Computed values

We ran DFT (PBEsol) on the (11-20) surface of ScPt4Al3 (space group R-3m) (8.6 Å film) and found that its work function Φ is 4.67 eV.
When the Au3Ag3Al2(10-10) surface (space group P-62m) (6.3 Å thick film) is calculated with DFT-LDA, the work function Φ is 4.69 eV.